Computed values

Al3O3N (space group Pnma, #62), temperature: 600 K by r²SCAN → κ_L along a in a single 100 nm grain 12 W/m-K, lattice thermal conductivity κ_L of an individual 100 nm crystallite along the b axis 11 W/m-K, intragrain lattice thermal conductivity along c for a grain size of 100 nm 11 W/m-K
InCrTeO6 (space group P-31c), at 600 K by r2SCAN+U → κ_L along a in a single 100 nm grain 5.6 W/m-K, lattice thermal conductivity κ_L of an individual 100 nm crystallite along the b axis 5.6 W/m-K, intragrain lattice thermal conductivity along c for a grain size of 100 nm 4.8 W/m-K
V4S9Br4 (space group P4/nmm), at 300 K by r2SCAN+rVV10 → κ_L along a in a single 100 nm grain 1.6 W/m-K, lattice thermal conductivity κ_L of an individual 100 nm crystallite along the b axis 1.6 W/m-K, intragrain lattice thermal conductivity along c for a grain size of 100 nm 0.46 W/m-K
Ag2CdSnTe4 (space group I-42m, #121), temperature: 300 K by r2SCAN+rVV10 → κ_L along a in a single 100 nm grain 0.76 W/m-K, lattice thermal conductivity κ_L of an individual 100 nm crystallite along the b axis 0.76 W/m-K, intragrain lattice thermal conductivity along c for a grain size of 100 nm 0.56 W/m-K